DFT results

formula  symmetry  case  method  result  expt.
CaBa4TeO8  Cmmm, orthorhombic  -  r2SCAN+rVV10  calculated density 5.98 g/cm³; energy above the convex hull of competing phases 19 meV atom⁻¹; cohesive energy per atom 5.33 eV per atom  -
Y2Zr7N10  P63/mmc  -  r²SCAN  calculated density 6.56 g/cm³; energy above the convex hull of competing phases 120 meV atom⁻¹; cohesive energy per atom 6.87 eV per atom; DOS at EF 0.38 per eV per atom  -
BaV4C4  P-42m  -  r²SCAN  calculated density 5.02 g/cm³; cohesive energy per atom 6.02 eV per atom; DOS at EF 0.309 per eV per atom  -
Co3Th  Cmcm, orthorhombic  treated as non-magnetic  r²SCAN  calculated density 11.24 g/cm³; cohesive energy per atom 4.79 eV per atom; DOS at EF 1.429 per eV per atom  -
Li7GaNb2O10  P-1  -  r²SCAN  calculated density 4.25 g/cm³; energy above the convex hull of competing phases 25 meV atom⁻¹; cohesive energy per atom 5.28 eV per atom  -
orthorhombic Ba2SiO4  Pnma  -  r²SCAN  calculated density 5.44 g/cm³; energy above the convex hull of competing phases -76 meV atom⁻¹; cohesive energy per atom 6.14 eV per atom  density 5.4 g/cm³
Co15Ti8Si8  F-43m, cubic  -  r²SCAN  calculated density 6.74 g/cm³; energy above the convex hull of competing phases 16 meV atom⁻¹; cohesive energy per atom 5.38 eV per atom; DOS at EF 0.29 per eV per atom  -
Au2Tm  I4/mmm, tetragonal  -  r²SCAN  calculated density 15.58 g/cm³; energy above the convex hull of competing phases -82 meV atom⁻¹; DOS at EF 0.32 per eV per atom  -
Pa2PbO6  Immm, orthorhombic  -  r²SCAN  calculated density 10.20 g/cm³; energy above the convex hull of competing phases 24 meV atom⁻¹; cohesive energy per atom 6.88 eV per atom  -
Ho3N2  P-3m1, trigonal  -  r2SCAN+D4  calculated density 9.83 g/cm³; energy above the convex hull of competing phases 36 meV atom⁻¹; DOS at EF 0.27 per eV per atom  -
Na2BaGeSb2P6O24  C2/m, monoclinic  -  r²SCAN  calculated density 3.74 g/cm³; cohesive energy per atom 5.09 eV per atom  -
AlIn3O6  Pna21, orthorhombic  -  r²SCAN  calculated density 6.23 g/cm³; energy above the convex hull of competing phases 67 meV atom⁻¹; cohesive energy per atom 4.93 eV per atom  -
Hf12Cs3N16  R-3m, rhombohedral  -  r2SCAN+rVV10  calculated density 10.05 g/cm³; energy above the convex hull of competing phases 16 meV atom⁻¹; cohesive energy per atom 6.88 eV per atom; DOS at EF 0.16 per eV per atom  -
lanthanum mononitride  F-43m, cubic  -  r²SCAN  calculated density 5.78 g/cm³; energy above the convex hull of competing phases 92 meV atom⁻¹; cohesive energy per atom 5.80 eV per atom  LaN (Fm-3m): cohesive energy 1205 kJ/mol (heats of formation); LaN (phase not stated): density 6.85 g/cm³ (theoretical density, cubic)
dipotassium sulfide  Pnma, orthorhombic  -  r2SCAN+rVV10  calculated density 2.05 g/cm³; energy above the convex hull of competing phases 7 meV atom⁻¹; cohesive energy per atom 2.90 eV per atom  K2S (Fm-3m): cohesive energy 2.89 eV per atom (heats of formation); K2S (phase not stated): density 1.805 g/cm³ (287 K, cubic)
Ag6Pd9CsS2  P-3, trigonal  -  r²SCAN  calculated density 8.63 g/cm³; energy above the convex hull of competing phases 87 meV atom⁻¹; cohesive energy per atom 3.56 eV per atom; DOS at EF 0.78 per eV per atom  -
Ga8Pd3Sm3  Immm, orthorhombic  -  r²SCAN  calculated density 8.52 g/cm³; energy above the convex hull of competing phases 21 meV atom⁻¹; DOS at EF 0.40 per eV per atom  -
Pa3ScN4  P4/nmm, tetragonal  -  r²SCAN  calculated density 11.48 g/cm³; energy above the convex hull of competing phases 49 meV atom⁻¹; cohesive energy per atom 7.12 eV per atom; DOS at EF 0.56 per eV per atom  -
ZrY6O12  R-3, rhombohedral  -  r2SCAN+rVV10  calculated density 5.21 g/cm³; energy above the convex hull of competing phases 77 meV atom⁻¹; cohesive energy per atom 7.13 eV per atom  -
disodium trisilicate  Aem2, orthorhombic  -  r²SCAN  calculated density 2.39 g/cm³; cohesive energy per atom 5.79 eV per atom  -
MgLi6Te4  P-4m2, tetragonal  -  r²SCAN  calculated density 3.49 g/cm³; energy above the convex hull of competing phases 13 meV atom⁻¹; cohesive energy per atom 3.00 eV per atom  -
open-framework elemental silicon (Si24)  -  -  r²SCAN  calculated density 2.15 g/cm³; energy above the convex hull of competing phases 111 meV atom⁻¹; cohesive energy per atom 4.56 eV per atom  density 2.163 g/cm³ (Si24); Si (diamond structure, Fd-3m): cohesive energy 4.63 eV per atom
SnScNaO4  Pmc21, orthorhombic  -  r²SCAN  calculated density 4.98 g/cm³; cohesive energy per atom 5.39 eV per atom  -
IrTaSi  F-43m, cubic  -  r²SCAN  calculated density 12.86 g/cm³; cohesive energy per atom 7.42 eV per atom  -
K3WO5  P4/nmm  -  r2SCAN+U  calculated density 3.45 g/cm³; energy above the convex hull of competing phases 96 meV atom⁻¹  -
Ta4SeS  P4mm, tetragonal  -  r2SCAN+rVV10  calculated density 12.93 g/cm³; cohesive energy per atom 7.14 eV per atom; DOS at EF 0.588 per eV per atom  -
pentacopper silicide  C2/m, monoclinic  -  r²SCAN  calculated density 8.27 g/cm³; energy above the convex hull of competing phases 39 meV atom⁻¹; cohesive energy per atom 4.05 eV per atom  Cu5Si (cubic, P4332): density 7.9 g/cm³
GaNi2ReTi2  Cmcm, orthorhombic  -  r²SCAN  calculated density 9.37 g/cm³; energy above the convex hull of competing phases 182 meV atom⁻¹; cohesive energy per atom 5.19 eV per atom; DOS at EF 0.89 per eV per atom  -
L12 Pt3Cu  Pm-3m  -  r²SCAN  calculated density 18.67 g/cm³; energy above the convex hull of competing phases -17 meV atom⁻¹; cohesive energy per atom 5.37 eV per atom; DOS at EF 0.79 per eV per atom  -
Na3SbO  P-1, triclinic  -  r2SCAN+rVV10  calculated density 3.22 g/cm³; cohesive energy per atom 2.86 eV per atom  -
Sr21Zn41Si3P40  P3  -  LAK  calculated density 4.35 g/cm³; energy above the convex hull of competing phases 17 meV atom⁻¹  -
Ta3AsSe  I4mm, tetragonal  -  r2SCAN+rVV10  calculated density 12.65 g/cm³; cohesive energy per atom 6.69 eV per atom; DOS at EF 0.373 per eV per atom  -